Calculated properties

transition-state theory on r2SCAN+rVV10 run on clean Ge(111)-2×2 with adatoms, reaction SnH4(g) → SnH3* + H* (dissociative adsorption; SnH3 goes to the Ge rest atom and H to the Ge adatom) at an adatom and the nearest rest atom (bare Ge and bare Ge), 1.66 nm² cell (remark: this method missed its lab check on barriers; a barrierless path may exist; a lower path may exist) finished: common logarithm of the barrier-crossing frequency per free site, in s⁻¹, from the gas at 1 Torr and 300 °C = 0.6, common logarithm of the barrier-crossing frequency per free site, in s⁻¹, from the gas at 1 Torr and 400 °C = 0.8, common logarithm of the barrier-crossing frequency per free site, in s⁻¹, from the gas at 1 Torr and 500 °C = 1.0, log10 of the surface reaction rate constant in s⁻¹, starting from the adsorbed state, at 300 °C = 7.4, log10 of the surface reaction rate constant in s⁻¹, starting from the adsorbed state, at 400 °C = 7.9, log10 of the surface reaction rate constant in s⁻¹, starting from the adsorbed state, at 500 °C = 8.3
transition-state theory on HSE06-D3(BJ)//r2SCAN+rVV10 with a ωB97M-V cluster correction run on α-cristobalite SiO2(101) with a single-silanol density of 4.9 nm⁻², reaction O-SiHCl2* + H2O → O-SiCl2(OH)* + H2 (co-reactant's ligand exchange; following O-H* + SiHCl3 → O-SiHCl2* + HCl; the grafted Si is bonded to one O of the surface), in-plane supercell area of 1.63 nm² (remark: r2SCAN+rVV10 missed its lab check on barriers) finished: common logarithm of the reaction rate in s⁻¹ per open site under 1 Torr of reactant gas at 100 °C = -9.6, common logarithm of the reaction rate in s⁻¹ per open site under 1 Torr of reactant gas at 200 °C = -7.5, common logarithm of the reaction rate in s⁻¹ per open site under 1 Torr of reactant gas at 300 °C = -6.1, common logarithm of the reaction rate in s⁻¹ per open site under 1 Torr of reactant gas at 400 °C = -5.1, base-10 logarithm of the forward reaction rate constant (s⁻¹) from the adsorbed complex at 100 °C = -7.5, base-10 logarithm of the forward reaction rate constant (s⁻¹) from the adsorbed complex at 200 °C = -3.6